MnCo2Pt9 intermetallic (P4/mmm)
functional: HSE03
magnetic moment: 0.94 μB per atom

RhPt3 (Pm-3m), +2.4% biaxial strain in the (001) plane
functional: DFT-HSE06
lowest optical phonon at the zone centre (negative if imaginary): 109.4 cm⁻¹

CBrN (Pmmn)
functional: r2SCAN+D3(BJ)
formation energy: 0.38 eV per atom
measured: formation enthalpy = 33.58 kcal/mol (298 K)

barium strontium aluminum oxide Ba2SrAlO (P4/mmm)
functional: MACE-MPA-0 (machine-learned potential)
formation energy: -1.14 eV per atom

CaWSe4 (I41/a)
functional: DFT-PBEsol
electron effective mass: 0.76 electron masses

CSe2 (Pbcn)
functional: r2SCAN+rVV10
remark: doubtful
electron effective mass: 1.32 electron masses

tetragonal ErPO4
functional: DFT-r2SCAN
magnetic moment: 0.50 μB per atom

TaRh2 intermetallic (Cmmm)
functional: PET-MAD-S 1.6 (machine-learned potential)
volume: 14.9 Å³ per atom

calcium iridium oxide CaIrO3 (P6322), (0001) biaxial strain, ε∥ = +1.5%, ε⊥ = 0
functional: DFT-r2SCAN
density of states within about 0.2 eV of the Fermi level: 0.559 states/eV per atom
energy relative to the unstrained cell: 4.325 meV/atom
mean in-plane stress, positive in tension: 3.190 GPa

aluminum bismuth oxide AlBiO3 (C2/m)
functional: MACE-MPA-0 (machine-learned potential)
volume: 12.7 Å³ per atom

Fe3Pt8 intermetallic (C2/m)
functional: DFT-r2SCAN
density: 17.81 g/cm³
mean distance to the nearest neighbour: 2.700 Å
lattice constant a: 8.734 Å
lattice constant b: 3.835 Å
lattice constant c: 10.01 Å
β of the conventional cell: 105.9 °

CuNi5Al2 (I4/mmm)
functional: PBEsol+DMFT
largest lasting moment of a d shell in the paramagnet: 0.133 μB
largest instantaneous moment of a d shell: 1.002 μB
mass enhancement of the quasiparticles: 1.511

FeCo3Ni4 intermetallic (Immm), biaxially strained by +0.8% in the (100) plane
functional: DFT-r2SCAN
magnetic moment: 1.38 μB per atom

cesium thallium gallium oxide Cs3Tl2GaO6 (C2/m), (010) biaxial strain, ε∥ = +1.5%, ε⊥ = 0
functional: DFT-PBEsol
remark: doubtful
hole mass (harmonic mean over directions): 2.012 m_e

C6H5IN2 (P-1)
functional: PET-MAD-S 1.6+D3(BJ) (machine-learned potential)
volume: 12.9 Å³ per atom

VRe8 intermetallic (I4/mmm)
functional: r2SCAN+SOC
density of states within about 0.2 eV of the Fermi level: 0.881 states/eV per atom

niobium vanadium boride NbV7B8 (C2), biaxially strained by +2% in the (001) plane
functional: DFT-PBEsol
volume: 9.5 Å³ per atom

VZrInAl intermetallic (P4mm)
functional: DFT-HSE06
remark: doubtful
mean Fermi velocity: 4.518 10⁵ m/s

TaW3Pt2 intermetallic (Cmmm)
functional: DFT (LDA)
formation energy: -0.19 eV per atom

ordered Mn3Si0.5Ge0.5C (I-42m)
functional: DFT (LDA)
density of states within about 0.2 eV of the Fermi level: 0.976 states/eV per atom
spin polarisation near the Fermi level: -8.42 %
largest spin moment on one atom: 2.219 μB

ordered CoSe0.5S0.5 (P-3m1)
functional: MACE-MPA-0 (machine-learned potential)
volume: 13.8 Å³ per atom

MgTe (P42/mnm), -0.5% uniaxial strain along [100]
functional: DFT-r2SCAN
median energy of the optical transitions: 5.651 eV
energy relative to the unstrained cell: -0.037 meV/atom
uniaxial stress, positive in tension: -0.009 GPa

ordered Cs0.75Na0.25Te (Immm), under uniaxial strain of -1.6% in the [001] direction
functional: DFT-PBEsol
energy relative to the unstrained cell: 0.906 meV/atom
uniaxial stress, positive in tension: -0.352 GPa

vanadium selenide VSe (Pnma)
functional: DFT (LDA)
density of states within about 0.4 eV of the Fermi level: 0.871 states/eV per atom